Computed values

- bare monoclinic-phase ZrO₂ (1̄11) substrate, S atom (bonded to H and C, and to Zr of the surface; donating an H bond to O) of intact adsorbed BuSH, adsorbed at an areal density of 0.75/nm²: r²SCAN on r²SCAN+rVV10 geometries (remark: at best metastable, as a reacted form is lower) S Bader charge (ground state) -0.18 e, Bader charge on core-ionised S, counting the hole's positive charge -0.14 e, increase in the adsorbate's Bader electron population with the core hole (an overestimate of the charge transfer) 0.23
- Ru(0001)-(2×2) with 0.25 ML of O in hcp sites, S atom (bonded to 3 Ru of the surface) of adsorbed atomic S, adsorbed at an areal density of 0.99/nm²: r²SCAN on r²SCAN+rVV10 geometries S Bader charge (ground state) -0.35 e, Bader charge on core-ionised S, counting the hole's positive charge -0.36 e, increase in the adsorbate's Bader electron population with the core hole (an overestimate of the charge transfer) 1.01
- BN (F4̄3m, No. 216), vacancy–sulfur complex (V_B–S_N), charge -2, atom: S with 3 B at 1.79 Å, part of the defect: r2SCAN meta-GGA net Bader charge on S in the ground state -1.24 e
- MoSi2 (I4/mmm), interstitial S, most stable site, S next to 3 Si and 3 Mo, host Si displaced off the lattice sites: r2SCAN meta-GGA net Bader charge of sulfur -1.44 e, Bader atomic volume of sulfur 14.7 Å³
- added sulfur atom in amorphous Ru₅₀Ta₅₀, in one cell, at the highest saddle of the easiest endless path, with nearby atoms Ru 2.30, Ta 2.32, Ta 2.34, Ta 2.41, Ru 2.64, Ta 2.66, Ta 2.89 Å away: r2SCAN meta-GGA (remark: a learned potential made the glass) Bader effective charge of S -1.17 e, approximate partial volume of S 15.7 Å³, maximum host-atom displacement (Ta atom) 0.89 angstrom
- zinc-blende ZnS (F4̄3m, No. 216), sulfur-site vacancy, charge 0, atom: S with 4 Zn at 2.26 to 2.36 Å, 3.8 Å from the defect: r2SCAN meta-GGA (remark: the vacancy's electrons may be shared out unevenly) net Bader charge on S in the ground state -0.93 e, shift in the QTAIM atomic charge of S from its value in the defect-free crystal 0.01 e
- Si(100)-(2×1):H,NH₂ with one of each on every dimer and all NH₂ along the same edge of the row, S atom (in F4S, which has no bond to the surface; bonded to 4 F) of reacted SF6 (split into F4S (with no bond to the surface) and 2 × F (on Si)), adsorbed at an areal density of 0.85/nm²: r²SCAN on r²SCAN+rVV10 geometries (remark: other products may be lower) S Bader charge (ground state) 2.57 e
- IrO₂ (P4₂/mnm, No. 136), bound S–vacancy pair, with the vacancy on the O site,, S with 3 Ir and 1 O neighbors: r2SCAN meta-GGA net Bader charge of sulfur -0.09 e, Bader atomic volume of sulfur 14.4 Å³
- bare (100)-oriented germanium surface with asymmetric dimers in a primitive (2×2) pattern, S atom (bonded to H and C, and to Ge of the surface) of intact adsorbed BuSH, adsorbed at an areal density of 0.78/nm²: r²SCAN on r²SCAN+rVV10 geometries S Bader charge (ground state) -0.01 e